1. YAuIn2 [#139]: r²SCAN formation energy from the elements -0.64 eV/atom
2. Ca10InNb5O24 [#2]: HSE06 formation energy from the elements -2.96 eV/atom
3. Ag2GaBS4 [I-4]: HSE06 formation energy from the elements -0.48 eV/atom
4. In2MoO6 [#136]: r²SCANh formation energy from the elements -1.88 eV/atom